Within DFT (LDA), Si2STeSe2 [Cm] is found to have a calculated band gap of 1.3 eV.

Within DFT (LDA), ordered LiBa$_{0.25}$Sr$_{0.75}$P [C2/m, No. 12] is found to have a formation enthalpy of -1.0 eV per atom.

Within DFT-r2SCAN, Sr3AsIBr2 [P4/mmm] is found to have a ρ of 4.034 g/cm³, a mean NN distance of 3.125 angstrom, a cell length a of 6.428 angstrom, a c of 6.221 angstrom and an I-site bond length averaged over the 4 nearest neighbours of 3.214 angstrom.

Within PBEsol+DMFT, AlNi$_{2}$Mg [P6$_{3}$/mmc, No. 194] is found to have a maximum long-time d-shell magnetic moment in the paramagnetic phase of 0.052 Bohr magnetons, a max. d-shell μ$_{inst}$ of 0.916 Bohr magnetons and a quasiparticle mass enhancement factor m*/m$_{b}$ of 1.202.